Calculated properties

When the (20-21) surface of hexagonal AlZr3N2 [P6_3/mmc, hexagonal] is calculated with r2SCAN+rVV10, the surface formation energy is 2.03 J m⁻².

We ran r2SCAN+rVV10 on tetragonal BaGa4 [I4/mmm, tetragonal] and found that its magnetic moment is 0.00 Bohr magnetons per atom.

When the (111) surface of Ti3Si2 [P4/mbm] is calculated with DFT-r2SCAN, the WF is 4.24 eV.

We ran the study of adsorption in the RPA (on RPBE's orbitals and r2SCAN+rVV10's structures) on the (10-14) surface of α-NaFeO2-type SrHfN2 (sites: 1) and found that its hydrogen adsorption energy in the random phase approximation is 0.01 eV.

We ran DFT-r2SCAN on cubic CaLa12Ni6 [Im-3, cubic] (remark: the magnetic order is undecided) and found that its magnetic moment is 0.09 Bohr magnetons per atom.

We ran a hydrogen-like model (on r2SCAN+rVV10's band mass) on Zr substituting for Cu (ZrCu) in monoclinic Cu2CdGeTe3Se [Cm, monoclinic] (remark: a hydrogen-like estimate) and found that its depth of the donor charge transition level from the CBM is 0.02 eV.

When monoclinic Ba2DyV3O11 [P2_1/c, monoclinic] is calculated with DFT-HSE06 (remark: 4f levels left out), the theoretical band gap is 5.08 eV.

When cubic Hf6In2N [Fm-3m, cubic] is calculated with DFT-r2SCAN, the magnetic moment is 0.00 Bohr magnetons per atom.